Crystal & Space group & Functional & Effective mass of electrons [m0] & observed \\
\hline
InSBr & R3m & r²SCAN & 0.50 & - \\
NbO$_2$Br & P2$_1$/m & r²SCAN & 0.74 & - \\
antifluorite Li$_2$Se & - & r²SCAN & 0.38 & - \\
rhombohedral CuI & R-3m & r²SCAN & 0.25 & CuI (cubic (Td)): electron mass = 0.3 m_e (single crystal) \\